First-principles data

Compound & Symmetry & Method & Mean atomic volume [Å^3/atom] \\
\hline
Hf1 Nb1 O6 Sr2 & C2/m & DFT (r2SCAN) & 13.4 \\
O4 Si1 Ti1 & Cmmm & DFT (r2SCAN) & 9.1 \\
Be1 Mg1 Se2 & I-42d & hybrid DFT (HSE06) & 21.3 \\
Bi1 Tl1 & P21/m & DFT (r2SCAN) & 32.6 \\
WCo6Ga & Fm-3m & DFT (r2SCAN) & 11.5 \\
Ti3Ta3N7 & P1 & DFT (PBEsol) & 10.3 \\
Au3 Cs2 & Immm & rev-vdW-DF2 & 31.4 \\
CaMgN & R-3m & DFT (r2SCAN) & 17.1 \\
BeTiO3 & R-3c & r²SCAN+rVV10 & 9.0 \\
Co2BeB2 & P4/mbm & DFT (r2SCAN) & 7.7 \\
Ba1 Mg2 N2 & P-3m1 & hybrid DFT (HSE06) & 15.6 \\
Al4 Ir3 Os1 & Im-3m & DFT (r2SCAN) & 13.4 \\